Simulation summary

We ran r²SCAN+rVV10 on the (011̄5) surface of AuSiP (R3m) (remark: may be polar) and found that its surface energy is 1.09 J/m².

When the (1 0 0) surface of Na₂SrSnSe₄ (I4̄2m) is calculated with r²SCAN+rVV10, the semilocal electron affinity is 3.92 eV and the semilocal ionisation energy is 6.33 eV.

When MgZn₂Te₃ (Cc) is calculated with r²SCAN, over all directions, the electron effective mass is 0.16 electron masses.

When a neutral O vacancy in NaNiAsO4 (R-3) is calculated with DFT (PBEsol), the change of the net moment by a vacancy is 0.00 μB.

When SrAl₂SiO₃N₂ (P2₁2₁2₁) is calculated with r²SCAN, of the electrons alone, at long wavelengths, the refractive index is 1.811 and the birefringence is 0.029.

We ran r²SCAN+rVV10 on the (1 1 1̄) surface of Ag₂HgGeTe₃Se (Cm) and found that its surface energy is 0.38 J/m².

When Va_Si× in Nb₄SiC₃ MAX phase (Si-rich) is calculated with DFT (r2SCAN), the formation energy is 0.53 eV.

We ran DFT (r2SCAN) on the (1 1 2) surface of EuH₂ (Pnma) and found that its surface energy is 0.76 J/m².

We ran DFT (r2SCAN) on the (0 0 1) surface of ScTaC (Pmmn) and found that its work function is 2.79 eV.

We ran r²SCANh on TlSc₂₄In₇S₄₈ (R3) and found that its theoretical band gap with spin-orbit coupling is 1.94 eV, its density is 3.51 g/cm³ and its energy above competing phases is 53 meV/atom.

When Hf₈SbTe₇Se₃₂ (C2/m) is calculated with DFT (LDA), the formation energy is -0.65 eV per atom.

We ran DFT (r2SCAN) on FeCo₃ (Fm3̄m) and found that its largest atomic moment is 2.94 μB, its magnetisation is 2.24 T, its size of the spin polarisation at Fermi level is 71 % and its lead of parallel spins over the best other order is 290 meV per magnetic atom.